DFT results

CSi₂ (P3̄m1), (101̄0) slab, thickness t = 11.1 Å
functional: PET-OMat-S (machine-learned potential)
surface energy per unit area: 1.3 J/m2

wurtzite InP (P6₃mc), (112̄0) slab, thickness t = 4.2 Å
functional: PET-OMAD-S (machine-learned potential)
surface energy per unit area: 0.6 J/m2
experiment: InP (F-43m): surface energy = 0.86 J/m² ((110) face, fracture surface energy)

CNa (I4₁/acd), (110) slab, thickness t = 9.5 Å
functional: PET-OMAD-S (machine-learned potential)
surface energy per unit area: 0.4 J/m2

PaPt3 (P63/mmc), (0001) surface, 5.0 Å film
functional: MACE-MPA-0 (machine-learned potential)
surface energy per unit area: 1.2 J/m2

Cd₅S₃Se₂ (R3m), (112̄0) slab, thickness t = 6.4 Å
functional: GGA-PBE
surface energy per unit area: 0.3 J/m2

GeO₃Pb (C2/m), (001) slab, thickness t = 6.7 Å
functional: GGA-PBEsol
surface energy per unit area: 0.3 J/m2

HfSiSe (P4/nmm), (100) surface, 7.1 Å film
functional: r²SCAN
remark: doubtful: it includes the strain energy of another functional's geometry
surface energy per unit area: 1.7 J/m2

w-BN (P6₃mc), (112̄0) slab, thickness t = 3.8 Å
functional: PET-OMat-S (machine-learned potential)
surface energy per unit area: 2.5 J/m2

Al2PSb (R3m), (11-20) surface, 6.2 Å film
functional: PET-MAD-S 1.6 (machine-learned potential)
surface energy per unit area: 0.7 J/m2

F₂NaRb (P4/mmm), (110) slab, thickness t = 13.2 Å
functional: r²SCAN
surface energy per unit area: 0.0 J/m2

W2MoSi6 (C2/m), (100) surface, 3.9 Å film
functional: GGA-PBEsol
surface energy per unit area: 2.5 J/m2

Al₄CuRu (I422), (100) slab, thickness t = 6.0 Å
functional: vdW-DF-cx
remark: doubtful: it includes the strain energy of another functional's geometry
surface energy per unit area: 1.9 J/m2

AgKTe (P4/nmm), (100) slab, thickness t = 14.2 Å
functional: GGA-PBEsol
surface energy per unit area: 0.3 J/m2

NiPtSi₂ (Pmc2₁), (010) slab, thickness t = 5.8 Å
functional: r²SCAN
surface energy per unit area: 2.1 J/m2

AlN (F4̄3m), (110) slab, thickness t = 7.8 Å
functional: MACE-MPA-0 (machine-learned potential)
surface energy per unit area: 2.2 J/m2

CGe₂Si (P3m1), (112̄0) slab, thickness t = 7.2 Å
functional: RPBE
remark: doubtful: it includes the strain energy of another functional's geometry
surface energy per unit area: 0.5 J/m2

Li₂Sn₅ (P4/mbm), (100) slab, thickness t = 15.3 Å
functional: PET-OMAD-S (machine-learned potential)
surface energy per unit area: 0.5 J/m2

Cr₂NiTe₄ (C2/m), (001) slab, thickness t = 11.9 Å
functional: MACE-MPA-0 (machine-learned potential)
surface energy per unit area: 0.8 J/m2

Pb₂SeSnTe₂ (P3̄m1), (101̄0) slab, thickness t = 7.7 Å
functional: GGA-PBEsol
surface energy per unit area: 0.4 J/m2

beta-O₇Si₂Y₂ (C2/m), (110) slab, thickness t = 16.1 Å
functional: PET-OMat-S (machine-learned potential)
surface energy per unit area: 0.9 J/m2

2H-CuGaO₂ (P6₃/mmc), (112̄0) slab, thickness t = 5.9 Å
functional: GGA-PBEsol
surface energy per unit area: 1.0 J/m2

Pt₂YZr (Amm2), (010) slab, thickness t = 7.0 Å
functional: GGA-PBEsol
surface energy per unit area: 1.6 J/m2

CIn₂Te (R3m), (112̄0) slab, thickness t = 6.0 Å
functional: PET-OMAD-S+D3(BJ) (machine-learned potential)
surface energy per unit area: 0.9 J/m2

FeTeSe (Pmn21), (100) surface, 5.6 Å film
functional: GGA-PBE
remark: doubtful: it includes the strain energy of another functional's geometry
surface energy per unit area: 1.1 J/m2

CTaTi (Imma), (110) slab, thickness t = 6.5 Å
functional: PET-OMAD-S (machine-learned potential)
surface energy per unit area: 2.3 J/m2

Al3N2As (Imm2), (100) surface, 9.9 Å film
functional: r²SCAN+SOC
remark: doubtful: it includes the strain energy of another functional's geometry
surface energy per unit area: 0.9 J/m2

Cl₂Fe (P4₂/mnm), (100) slab, thickness t = 8.9 Å
functional: MACE-MPA-0 (machine-learned potential)
remark: not the ground state
surface energy per unit area: 0.0 J/m2

Pd₇Se₂ (P2₁/c), (010) slab, thickness t = 8.0 Å
functional: GGA-PBEsol
surface energy per unit area: 1.2 J/m2

fcc Cu, (001) slab, thickness t = 14.5 Å
functional: EAM (force field)
surface energy per unit area: 1.3 J/m2
experiment: Cu (Fm-3m): mean surface energy = 1.67 J/m² (solid-vapour, used for boundary data at 1065 C)

HfSiTa (Fmmm), (110) slab, thickness t = 8.9 Å
functional: DFT-LDA
remark: doubtful: it includes the strain energy of another functional's geometry
surface energy per unit area: 2.7 J/m2

ZrTiSi2 (Pmn21), (100) surface, 5.6 Å film
functional: GGA-PBE
surface energy per unit area: 1.8 J/m2

B₁₂Th (Fm3̄m), (001) slab, thickness t = 11.3 Å
functional: PET-OMat-S (machine-learned potential)
surface energy per unit area: 3.1 J/m2